First-principles data

ωB97M-V/C-PCM//B3LYP-D4 gives the wet-etch reaction in which aqueous F⁻ breaks the Si-Si bond of silicon modeled as a SiH2(OH)-Si(OH)3 cluster (3 further explicit waters, etchant at 1 mol/L, associative path) (remark: this method missed its lab check) a Gibbs free energy of association of the separated reactants into the reactant complex at 25 °C of -1.1 kJ mol⁻¹, a relative free energy ΔG of the adduct IM1 at 25 °C (separated reactants taken as zero) of 12.3 kJ mol⁻¹, a free energy of the second transition state (Si–Si bond breaking) with respect to the isolated reactants at 25 °C of 53.8 kJ mol⁻¹, a Gibbs energy of the 2nd intermediate with respect to the infinitely separated reactants at 25 °C (bond ruptured, new group attached to the centre) of 47.8 kJ mol⁻¹, a TS3 Gibbs energy vs. free reactants (2 H transfers, 25 °C) of 55.4 kJ mol⁻¹ and a Gibbs free energy of the product complex relative to the separated reactants at 25 °C of -122.7 kJ mol⁻¹.
r2SCAN-D4/SMD//B3LYP-D4 predicts that the aqueous cleavage of the Ti-N bond of Ti(NH2)3-NHTi(NH2)3 (a cluster model of a nitrogen-rich nitride of Ti) by F⁻ (3 further explicit waters, etchant at 1 mol/L, a path on which the metal first binds the new group) (remark: this method missed its lab check; includes the metal's uptake of water; the metal may hold too few waters; forms with a further bridge, which can be much lower, were left out) has a Gibbs free energy of association of the separated reactants into the reactant complex at 25 °C of -268.9 kJ mol⁻¹, a Gibbs free energy of the first transition state (Ti-F bond formation) relative to the separated reactants at 25 °C of -254.6 kJ mol⁻¹, an intermediate free energy referenced to the free reactants (bond not yet broken, entering group other than water bonded to the metal, 25 °C) of -305.0 kJ mol⁻¹ and a Gibbs free energy of the product complex relative to the separated reactants at 25 °C of -293.7 kJ mol⁻¹.
ωB97M-V/SMD//B3LYP-D4 gives the aqueous cleavage of the Si-O bond of Si(CH3)3-OSi(OH)3 (a cluster model of a silylated oxide or low-k film) by water (helped by H2PO4⁻) (3 further explicit waters, etchant at 1 mol/L, direct path with no adduct) (remark: this method missed its lab check) a Gibbs free energy of association of the separated reactants into the reactant complex at 25 °C of 1.8 kJ mol⁻¹, a ΔG‡ relative to separated reactants (Si-O forming, Si-O breaking, 4 H transfers, 25 °C) of 107.5 kJ mol⁻¹ and a Gibbs free energy of the product complex relative to the separated reactants at 25 °C of 14.0 kJ mol⁻¹.
LC-ωPBE-D3(BJ)/SMD//B3LYP-D4 predicts that the aqueous cleavage of the Si-O bond of SiF3-OSO2OH (a cluster model of SiO2 in sulfuric acid) by water (helped by H3PO4) (3 further explicit waters, etchant at 1 mol/L, associative path) (remark: this method missed its lab check) has a Gibbs free energy of association of the separated reactants into the reactant complex at 25 °C of -48.2 kJ mol⁻¹, a Gibbs free energy of the first transition state (Si-O bond formation) relative to the separated reactants at 25 °C of -32.7 kJ mol⁻¹, a relative free energy ΔG of the adduct IM1 at 25 °C (separated reactants taken as zero) of -61.5 kJ mol⁻¹, a G(TS2) − ΣG(isolated reactants) for the Si–O bond-forming step at 25 °C of -30.1 kJ mol⁻¹, a G(INT2, adduct) − G(separated reactants) at 25 °C of -67.1 kJ mol⁻¹ and a free energy of adduct intermediate IM3 with respect to the isolated reactants at 25 °C of -56.4 kJ mol⁻¹.
LC-ωPBE-D3(BJ)/SMD//B3LYP-D4 gives HF2⁻ attack on the germanium model cluster GeH(GeH3)2-H in water with cleavage of the Ge–H bond (2 further explicit waters, etchant at 1 mol/L, direct path with no adduct) (remark: this method missed its lab check) a Gibbs free energy of association of the separated reactants into the reactant complex at 25 °C of 29.2 kJ mol⁻¹, a Gibbs energy of activation Δ‡G from separated reactants (germanium–fluorine bond formation, germanium–hydrogen bond cleavage and hydrogen transfer, T = 25 °C) of 138.4 kJ mol⁻¹ and a Gibbs free energy of the product complex relative to the separated reactants at 25 °C of 26.0 kJ mol⁻¹.
PBE0-D3(BJ)/SMD//B3LYP-D4 gives the aqueous cleavage of the Ti-N bond of Ti(NH2)3-NHTi(NH2)3 (a cluster model of a nitrogen-rich nitride of Ti) by HF (3 further explicit waters, etchant at 1 mol/L, a path on which the metal first binds the new group) (remark: this method missed its lab check; includes the metal's uptake of water; the metal may hold too few waters; forms with a further bridge, which can be much lower, were left out) a Gibbs free energy of association of the separated reactants into the reactant complex at 25 °C of -361.7 kJ mol⁻¹, a Gibbs free energy of the first transition state (Ti-F bond formation) relative to the separated reactants at 25 °C of -357.0 kJ mol⁻¹, an intermediate free energy referenced to the free reactants (bond not yet broken, entering group other than water bonded to the metal, 25 °C) of -391.3 kJ mol⁻¹, a ΔG of TS2 vs. separated reactants (Ti–N cleavage, 25 °C) of -366.5 kJ mol⁻¹ and a Gibbs free energy of the product complex relative to the separated reactants at 25 °C of -388.5 kJ mol⁻¹.
r2SCAN-D4/SMD//B3LYP-D4 predicts that aqueous Si–Si hydrolysis of the silicon model cluster SiH2(OH)–SiH(SiH3)2 (3 further explicit waters, in pure water, direct path with no adduct) (remark: this method missed its lab check) has a Gibbs free energy of association of the separated reactants into the reactant complex at 25 °C of 9.7 kJ mol⁻¹, a first-step activation free energy measured from the separated reactants (Si–O formation with Si–Si scission and H transfer, 25 °C) of 77.1 kJ mol⁻¹, a Gibbs free energy change from the separated reactants to the bond-cleaved intermediate bearing a new group on the central atom at 25 °C of 50.8 kJ mol⁻¹, a relative free energy of the second transition structure (H transfer) at 25 °C, with the sum of the isolated reactants set to zero of 46.3 kJ mol⁻¹ and a Gibbs free energy of the product complex relative to the separated reactants at 25 °C of -73.2 kJ mol⁻¹.
ωB97M-V/SMD//B3LYP-D4 predicts that the aqueous cleavage of the Si-Si bond of Si(SiH3)2(OH)-SiH3 (a cluster model of silicon) by water (helped by H3PO4) (3 further explicit waters, etchant at 1 mol/L, direct path with no adduct) (remark: this method missed its lab check; a structure keeps a stray imaginary mode) has a Gibbs free energy of association of the separated reactants into the reactant complex at 25 °C of 14.6 kJ mol⁻¹.
ωB97M-V/SMD//B3LYP-D4 predicts that Si(SiH3)3-Br + OH⁻ (Si-Br cleavage in water, cluster model of halogen-etched Si) (3 further explicit waters, etchant at 1 mol/L, direct path with no adduct) (remark: this method missed its lab check) has a Gibbs free energy of association of the separated reactants into the reactant complex at 25 °C of 38.5 kJ mol⁻¹ and a Gibbs free energy of the product complex relative to the separated reactants at 25 °C of -86.9 kJ mol⁻¹.
r2SCAN-D4/SMD//B3LYP-D4 gives aqueous-phase Ge–O bond cleavage by H2O in the Ge(OH)3-OSi(OH)3 model cluster for the oxide of SiGe (3 further explicit waters, in pure water, associative path) (remark: this method missed its lab check) a Gibbs free energy of association of the separated reactants into the reactant complex at 25 °C of -4.2 kJ mol⁻¹, a relative free energy ΔG of the adduct IM1 at 25 °C (separated reactants taken as zero) of 9.9 kJ mol⁻¹, a G(INT2, adduct) − G(separated reactants) at 25 °C of 31.4 kJ mol⁻¹, a free energy of adduct intermediate IM3 with respect to the isolated reactants at 25 °C of 27.8 kJ mol⁻¹ and a Gibbs free energy of the product complex relative to the separated reactants at 25 °C of 3.3 kJ mol⁻¹.
r2SCAN-D4/SMD//B3LYP-D4 predicts that the aqueous cleavage of the Si-C bond of Si(CH2SiH3)2(OH)-CH2SiH3 (a cluster model of SiC or SiCO) by acid hydrolysis with H3O⁺ (3 further explicit waters, etchant at 1 mol/L, dissociative path) (remark: this method missed its lab check; probably too high, as the hydronium must stay beside the bond) has a Gibbs free energy of association of the separated reactants into the reactant complex at 25 °C of 21.0 kJ mol⁻¹, a TS1 Gibbs energy minus the sum of the isolated reactant Gibbs energies (H transfer, T = 25 °C) of 142.6 kJ mol⁻¹, a G(INT1) − G(separated reactants) at 25 °C with the bond intact of 124.0 kJ mol⁻¹, a ΔG(separated reactants → intermediate 2) at 25 °C (bond cleavage with no replacement) of 104.0 kJ mol⁻¹, a Gibbs energy of the third intermediate relative to the separated reactants (with the bond broken and nothing in its place, 25 °C) of 100.8 kJ/mol and a Gibbs free energy of the product complex relative to the separated reactants at 25 °C of -58.6 kJ mol⁻¹.
ωB97M-V/SMD//B3LYP-D4 gives the aqueous oxidation of the Si-H bond of Si(SiH3)3-H (a cluster model of silicon) by H2SO5 (3 further explicit waters, etchant at 1 mol/L, its parts already together, one-step oxidation) (remark: this method missed its lab check) a Gibbs free energy of association of the separated reactants into the reactant complex at 25 °C of 36.9 kJ mol⁻¹ and a Gibbs free energy of the product complex relative to the separated reactants at 25 °C of -393.5 kJ mol⁻¹.
PBE0-D3(BJ)/SMD//B3LYP-D4 predicts that Si(SiH3)2(OH)-SiH3 + OH⁻ + N(CH3)4⁺ (aqueous Si–Si cleavage, Si cluster model) (3 further explicit waters, etchant at 1 mol/L, its parts already together, associative path) (remark: this method missed its lab check) has a Gibbs free energy of association of the separated reactants into the reactant complex at 25 °C of -22.2 kJ mol⁻¹, a Gibbs free energy of the first transition state (Si-O bond formation) relative to the separated reactants at 25 °C of 33.6 kJ mol⁻¹, a relative free energy ΔG of the adduct IM1 at 25 °C (separated reactants taken as zero) of 8.0 kJ mol⁻¹, a free energy of the second transition state (Si–Si bond breaking) with respect to the isolated reactants at 25 °C of 22.8 kJ mol⁻¹, a Gibbs energy of the 2nd intermediate with respect to the infinitely separated reactants at 25 °C (bond ruptured, new group attached to the centre) of -1.0 kJ mol⁻¹ and a Gibbs free energy of TS3 (H transfer) relative to the separated reactants at 25 °C of -1.1 kJ mol⁻¹.
LC-ωPBE-D3(BJ)/SMD//B3LYP-D4 predicts that neutral aqueous hydrolysis of Si(OH)3–NHBH2 (a cluster mimicking SiBN) at the Si–N bond (3 further explicit waters, in pure water, associative path) (remark: this method missed its lab check) has a Gibbs free energy of association of the separated reactants into the reactant complex at 25 °C of 16.0 kJ mol⁻¹, a Gibbs energy of the addition intermediate at 25 °C measured from the isolated reactants of 95.5 kJ mol⁻¹, a free-energy change from the separated reactants to the second transition state (Si–N bond scission accompanied by hydrogen transfer) at 25 °C of 109.4 kJ mol⁻¹ and a Gibbs free energy of the product complex relative to the separated reactants at 25 °C of -25.9 kJ mol⁻¹.
PBE0-D3(BJ)/SMD//B3LYP-D4 gives the aqueous cleavage of the Ti-O bond of Ti(OH)2F-OTi(OH)3 (a cluster model of TiO2) by H3PO4 (3 further explicit waters, etchant at 1 mol/L, a path on which the metal first binds the new group) (remark: this method missed its lab check; includes the metal's uptake of water; the metal may hold too few waters; forms with a further bridge, which can be much lower, were left out) a Gibbs free energy of association of the separated reactants into the reactant complex at 25 °C of -7.0 kJ mol⁻¹, a Gibbs free energy of the first transition state (Ti-O bond formation) relative to the separated reactants at 25 °C of -1.2 kJ mol⁻¹, a G(first intermediate) − G(separated reactants) at 25 °C (intermediate with the bond intact and a new non-water group on the metal) of -32.5 kJ mol⁻¹, a relative free energy of the second transition structure (H transfer) at 25 °C, with the sum of the isolated reactants set to zero of -3.6 kJ mol⁻¹, a relative Gibbs energy ΔG of INT2 (bond uncleaved, incoming non-water group bound to the metal, 25 °C, separated reactants as zero) of -15.2 kJ mol⁻¹ and a Gibbs free energy of the product complex relative to the separated reactants at 25 °C of -2.9 kJ mol⁻¹.
PBE0-D3(BJ)/SMD//B3LYP-D4 predicts that the HF-aided breaking of the Si-Si bond by H2O under aqueous conditions in silicon modeled as the cluster Si(SiH3)2(OH)-SiH3 (3 further explicit waters, etchant at 1 mol/L, associative path) (remark: this method missed its lab check) has a Gibbs free energy of association of the separated reactants into the reactant complex at 25 °C of 17.4 kJ mol⁻¹, a ΔG at 25 °C from the separated reactants to the first transition state (Si–O bond formation with hydrogen transfer) of 105.6 kJ mol⁻¹, a Gibbs energy of the addition intermediate at 25 °C measured from the isolated reactants of 94.4 kJ mol⁻¹, a ΔG‡ of TS2 for Si–Si scission with 2 H transfers at 25 °C, measured from the separated reactants of 126.8 kJ mol⁻¹ and a Gibbs free energy of the product complex relative to the separated reactants at 25 °C of -39.1 kJ mol⁻¹.
ωB97M-V/C-PCM//B3LYP-D4 predicts that Ga-O bond cleavage by HF in aqueous solution in Ga(OH)2(H2O)-OSn(OH)3 (a cluster model for In, Ga, Zn or Sn oxides such as IGZO or ITO) (3 further explicit waters, etchant at 1 mol/L, a path on which the metal first binds the new group) (remark: this method missed its lab check; includes the metal's uptake of water; the metal may hold too few waters; forms with a further bridge, which can be much lower, were left out) has a Gibbs free energy of association of the separated reactants into the reactant complex at 25 °C of -31.3 kJ mol⁻¹, a ΔG at 25 °C from the separated reactants to the first transition state (Ga–F bond formation with hydrogen transfer) of -10.4 kJ mol⁻¹, an intermediate free energy referenced to the free reactants (bond not yet broken, entering group other than water bonded to the metal, 25 °C) of -88.6 kJ mol⁻¹, a ΔG of TS2 vs. separated reactants (Ga–O cleavage, 25 °C) of -46.0 kJ mol⁻¹ and a Gibbs free energy of the product complex relative to the separated reactants at 25 °C of -46.8 kJ mol⁻¹.
LC-ωPBE-D3(BJ)/SMD//B3LYP-D4 gives the aqueous cleavage of the Sn-O bond of Sn(OH)3-OSn(OH)3 (a cluster model of SnO2) by HF (4 further explicit waters, etchant at 1 mol/L, a path on which the metal first binds the new group) (remark: this method missed its lab check; includes the metal's uptake of water; the metal may hold too few waters; forms with a further bridge, which can be much lower, were left out) a Gibbs free energy of association of the separated reactants into the reactant complex at 25 °C of -102.4 kJ mol⁻¹, a ΔG at 25 °C from the separated reactants to the first transition state (Sn–F bond formation with hydrogen transfer) of -62.6 kJ mol⁻¹, an intermediate free energy referenced to the free reactants (bond not yet broken, entering group other than water bonded to the metal, 25 °C) of -127.0 kJ mol⁻¹, a ΔG of TS2 vs. separated reactants (Sn–O cleavage, 25 °C) of -67.1 kJ mol⁻¹ and a Gibbs free energy of the product complex relative to the separated reactants at 25 °C of -84.3 kJ mol⁻¹.
PBE0-D3(BJ)/SMD//B3LYP-D4 predicts that the aqueous cleavage of the Si-C bond of SiF-CH2 at a corner of the cage Si4(CH2)6, whose other corners bear H (a cluster model of SiC) by F⁻ (3 further explicit waters, etchant at 1 mol/L, associative path) (remark: this method missed its lab check) has a Gibbs free energy of association of the separated reactants into the reactant complex at 25 °C of 34.9 kJ mol⁻¹, a Gibbs free energy of the first transition state (Si-F bond formation) relative to the separated reactants at 25 °C of 102.7 kJ mol⁻¹, a Gibbs energy of the addition intermediate at 25 °C measured from the isolated reactants of 98.6 kJ mol⁻¹, a ΔG‡ of TS2 for Si–C cleavage with 2 H transfers at 25 °C, measured from the separated reactants of 169.3 kJ mol⁻¹ and a Gibbs free energy of the product complex relative to the separated reactants at 25 °C of -10.2 kJ mol⁻¹.
PBE0-D3(BJ)/SMD//B3LYP-D4 predicts that cleavage of the Ge–O bond by the oxygen atom of NH2OH in a Ge(OH)3-OGe(OH)3 cluster representing GeO2 in water (3 further explicit waters, etchant at 1 mol/L, associative path) (remark: this method missed its lab check) has a Gibbs free energy of association of the separated reactants into the reactant complex at 25 °C of 4.4 kJ mol⁻¹, a Gibbs free energy of the first transition state (Ge-O bond formation) relative to the separated reactants at 25 °C of 26.4 kJ mol⁻¹, a relative free energy ΔG of the adduct IM1 at 25 °C (separated reactants taken as zero) of 7.9 kJ mol⁻¹, a relative free energy of the second transition structure (H transfer) at 25 °C, with the sum of the isolated reactants set to zero of 49.3 kJ mol⁻¹, a G(INT2, adduct) − G(separated reactants) at 25 °C of 44.4 kJ mol⁻¹ and a ΔG‡ for Ge-O bond cleavage via TS3 measured from the separated reactants at 25 °C of 53.3 kJ mol⁻¹.
ωB97M-V/SMD//B3LYP-D4 predicts that HF-induced Si–N bond breaking in water at the SiF-NH vertex of a Si4(NH)6 cage that represents silicon nitride and carries H at its remaining vertices (3 further explicit waters, etchant at 1 mol/L, associative path) (remark: this method missed its lab check) has a Gibbs free energy of association of the separated reactants into the reactant complex at 25 °C of 19.7 kJ mol⁻¹, a Gibbs free energy of the first transition state (Si-F bond formation) relative to the separated reactants at 25 °C of 31.8 kJ mol⁻¹, a relative free energy ΔG of the adduct IM1 at 25 °C (separated reactants taken as zero) of -50.1 kJ mol⁻¹, a G(INT2, adduct) − G(separated reactants) at 25 °C of -45.1 kJ mol⁻¹ and a Gibbs free energy of the product complex relative to the separated reactants at 25 °C of -119.7 kJ mol⁻¹.
PBE0-D3(BJ)/SMD//B3LYP-D4 predicts that the aqueous cleavage of the Si-O bond of SiF3-OPO(OH)2 (a cluster model of phosphosilicate glass) by HF with H3O⁺ (3 further explicit waters, etchant at 1 mol/L, its parts already together, associative path) (remark: this method missed its lab check) has a Gibbs free energy of association of the separated reactants into the reactant complex at 25 °C of 0.5 kJ mol⁻¹, a ΔG at 25 °C from the separated reactants to the first transition state (Si–F bond formation with hydrogen transfer) of 18.6 kJ mol⁻¹, a relative free energy ΔG of the adduct IM1 at 25 °C (separated reactants taken as zero) of -25.9 kJ mol⁻¹, a G(TS2) − ΣG(isolated reactants) for the Si–O bond-forming step at 25 °C of -12.4 kJ mol⁻¹, a G(INT2, adduct) − G(separated reactants) at 25 °C of -25.1 kJ mol⁻¹ and a ΔG‡ for Si-O bond cleavage via TS3 measured from the separated reactants at 25 °C of -3.7 kJ mol⁻¹.
ωB97M-V/C-PCM//B3LYP-D4 predicts that the Si–Ge oxidation reaction between HO2⁻ and the Si(SiH3)2(OH)–GeH3 molecular cluster model of SiGe in aqueous solution (3 further explicit waters, etchant at 1 mol/L, multistep oxidation) (remark: this method missed its lab check) has a Gibbs free energy of association of the separated reactants into the reactant complex at 25 °C of 15.7 kJ mol⁻¹, a Gibbs energy of the addition intermediate at 25 °C measured from the isolated reactants of -19.8 kJ mol⁻¹, a TS2 free energy at 25 °C referenced to infinitely separated reactants (Ge-O bond making, Si-Ge and O-O bond breaking, H transfer) of 5.9 kJ mol⁻¹ and a Gibbs free energy of the product complex relative to the separated reactants at 25 °C of -447.6 kJ mol⁻¹.
ωB97M-V/C-PCM//B3LYP-D4 predicts that the aqueous cleavage of the V-O bond of VO(OH)2-OVO(OH)2 (a cluster model of V2O5) by HF (3 further explicit waters, etchant at 1 mol/L, a path on which the metal first binds the new group) (remark: this method missed its lab check; includes the metal's uptake of water; the metal may hold too few waters; forms with a further bridge, which can be much lower, were left out) has a Gibbs free energy of association of the separated reactants into the reactant complex at 25 °C of 40.7 kJ mol⁻¹, a Gibbs free energy of the first transition state (V-F bond formation) relative to the separated reactants at 25 °C of 40.7 kJ mol⁻¹, an intermediate free energy referenced to the free reactants (bond not yet broken, entering group other than water bonded to the metal, 25 °C) of 6.7 kJ mol⁻¹, a ΔG of TS2 vs. separated reactants (V–O cleavage, 25 °C) of 73.7 kJ mol⁻¹ and a Gibbs free energy of the product complex relative to the separated reactants at 25 °C of 48.7 kJ mol⁻¹.